Simulation summary

Calculations on a sheet of TaMoS3Te (space group P2/m) (2 layers) with rVV10 yield a cleavage energy E$_{cl}$ of 0.52 J m-2.

Calculations on the (100) surface of Y2Au2Bi (space group P4/mbm) (3.9 Å film) with r²SCAN yield a γ$_{surf}$ of 0.89 J m-2.